First-principles data

We ran HSE06 on r²SCAN geometries on a Ga atom (bonded to 4 O; 3.73 Å from the defect) at interstitial H (charge +1; as a hydroxyl; nearest metals Ga at 2.4 Å, Zn at 2.5 Å, Ga at 2.7 Å, Ga at 3.4 Å and Zn at 3.5 Å) in amorphous InGaZnO4 of low density (5.24 g/cm³) (remark: such values missed their lab check; a learned potential made the glass) and found that its nuclear quadrupole coupling constant C_Q of ⁷¹Ga is 7.3 MHz.